First-principles data

clean Mo(110), ordered monolayer of the phosphonic acid C10H6F17O3P (R-PO(OH)2 → RPO3H* + ½ H2, R = 1H,1H,2H,2H-perfluorodecyl), surface density 2.38 molecules per nm², 1 in each cell | rev-vdW-DF2 (remark: this kind of calculation missed its lab check; such tilts were far too large) | angle between the chain axis and the surface normal 52 °
clean Cu(111), ordered monolayer of the thiol C6H5F9S (R-SH → RS* + ½ H2, R = 1H,1H,2H,2H-perfluorohexyl), surface density 2.6 molecules per nm², 1 in each cell | rev-vdW-DF2 (remark: this kind of calculation missed its lab check; without the metal adatoms that real thiolates bind; such tilts were far too large) | angle between the chain axis and the surface normal 54 °
α-Al₂O₃ (surface orientation (0001), no adsorbates), ordered monolayer of the phosphonic acid C11H25O3P (R-PO(OH)2 → RPO3H* + H*, R = undecyl, H* on a surface anion), surface density 5.11 molecules per nm², 1 in each cell | rev-vdW-DF2 (remark: this kind of calculation missed its lab check; such tilts were far too large; protons moved, so the layer isn't quite the equation's product; includes a rearrangement of the surface) | angle between the chain axis and the surface normal 32 °